crystal; system; method; remark; result
α-cristobalite SiO2(101) with 4.9 single silanols per nm²; "etch step (*CH2)(*O)2SiF + H(g) → (*O)2SiHF + *CH2• (H• breaking the Si-C back bond, from the Si side; CH2 in place of one of the site's O neighbours), 1.63 nm² cell"; ωB97M-V//r²SCAN+rVV10; not checked against measurements; "energy of adsorption before the reaction step (negative if bound) 0.04 eV; ΔE_rxn (separated reactants → product) 0.46 eV"
otherwise H-covered Si(110); reaction SiH3Cl(g) → SiH2Cl* + H* (dissociative adsorption) at two top atoms that surface each other across a trough (bare Si and bare Si), 1.25 nm² cell; HSE06-D3(BJ)//r²SCAN+rVV10; not checked against measurements; "energy of adsorption before reaction, with negative values for bound states -0.37 eV; reaction energy ΔE, separated reactants → product -2.60 eV"